{"formula": "SrAg2S2", "sg": "P-3m1, no. 164", "case": "conduction-band electrons", "xc": "r2SCAN+SOC", "Seebeck coefficient at 900 K and a carrier concentration of 1e+18 cm⁻³ [μV K⁻¹]": -439, "Seebeck coefficient at 900 K and a carrier concentration of 1e+19 cm⁻³ [μV K⁻¹]": -248, "Seebeck coefficient at 900 K and a carrier concentration of 1e+20 cm⁻³ [μV K⁻¹]": -96}
{"formula": "MgSiAsP", "sg": "Cc, no. 9", "case": "holes", "xc": "HSE06+SOC", "Seebeck coefficient at 900 K and a carrier concentration of 1e+18 cm⁻³ [μV K⁻¹]": 711, "Seebeck coefficient at 900 K and a carrier concentration of 1e+19 cm⁻³ [μV K⁻¹]": 514, "Seebeck coefficient at 900 K and a carrier concentration of 1e+20 cm⁻³ [μV K⁻¹]": 327, "Seebeck coefficient at 900 K and a carrier concentration of 1e+21 cm⁻³ [μV K⁻¹]": 163}
{"formula": "ZrTiO4", "sg": "P2/c", "case": "holes", "xc": "HSE06+SOC", "Seebeck coefficient at 900 K and a carrier concentration of 1e+18 cm⁻³ [μV K⁻¹]": 866, "Seebeck coefficient at 900 K and a carrier concentration of 1e+19 cm⁻³ [μV K⁻¹]": 668, "Seebeck coefficient at 900 K and a carrier concentration of 1e+20 cm⁻³ [μV K⁻¹]": 470, "Seebeck coefficient at 900 K and a carrier concentration of 1e+21 cm⁻³ [μV K⁻¹]": 279}
{"formula": "Ba3Bi2O8", "sg": "R-3m, no. 166", "case": "conduction-band electrons", "xc": "r2SCAN+SOC", "Seebeck coefficient at 900 K and a carrier concentration of 1e+18 cm⁻³ [μV K⁻¹]": -523, "Seebeck coefficient at 900 K and a carrier concentration of 1e+19 cm⁻³ [μV K⁻¹]": -327, "Seebeck coefficient at 900 K and a carrier concentration of 1e+20 cm⁻³ [μV K⁻¹]": -151}
{"formula": "In2TeSe2", "sg": "I41md, no. 109", "case": "conduction-band electrons", "xc": "HSE06+SOC", "Seebeck coefficient at 900 K and a carrier concentration of 1e+18 cm⁻³ [μV K⁻¹]": -442, "Seebeck coefficient at 900 K and a carrier concentration of 1e+19 cm⁻³ [μV K⁻¹]": -252, "Seebeck coefficient at 900 K and a carrier concentration of 1e+20 cm⁻³ [μV K⁻¹]": -116}
{"formula": "barite-type cesium perchlorate", "case": "conduction-band electrons", "xc": "r2SCAN+SOC", "Seebeck coefficient at 900 K and a carrier concentration of 1e+18 cm⁻³ [μV K⁻¹]": -560, "Seebeck coefficient at 900 K and a carrier concentration of 1e+19 cm⁻³ [μV K⁻¹]": -363, "Seebeck coefficient at 900 K and a carrier concentration of 1e+20 cm⁻³ [μV K⁻¹]": -177}
{"formula": "Cs3TiF7", "sg": "P4/mbm, no. 127", "case": "holes", "xc": "HSE06+SOC", "Seebeck coefficient at 900 K and a carrier concentration of 1e+18 cm⁻³ [μV K⁻¹]": 854, "Seebeck coefficient at 900 K and a carrier concentration of 1e+19 cm⁻³ [μV K⁻¹]": 656, "Seebeck coefficient at 900 K and a carrier concentration of 1e+20 cm⁻³ [μV K⁻¹]": 457, "Seebeck coefficient at 900 K and a carrier concentration of 1e+21 cm⁻³ [μV K⁻¹]": 256}
{"formula": "RhAsO4", "sg": "I41md, no. 109", "case": "conduction-band electrons", "xc": "r2SCAN+SOC", "remark": "The undoped crystal's own electrons and holes change the coefficient by 10 μV/K or more up to 10¹⁸ per cm³ at 300 K, up to 10¹⁹ at 600 K and up to 10²⁰ at 900 K, and the second set's often at heavier doping and lower temperature too. Those values hang on the gap, and on giving electrons and holes the same relaxation time. r2SCAN usually makes a gap too narrow. HSE06 gives these bands a gap of 1.50 eV", "Seebeck coefficient at 900 K and a carrier concentration of 1e+18 cm⁻³ [μV K⁻¹]": -165, "Seebeck coefficient at 900 K and a carrier concentration of 1e+19 cm⁻³ [μV K⁻¹]": -168, "Seebeck coefficient at 900 K and a carrier concentration of 1e+20 cm⁻³ [μV K⁻¹]": -168, "Seebeck coefficient at 900 K and a carrier concentration of 1e+21 cm⁻³ [μV K⁻¹]": -66}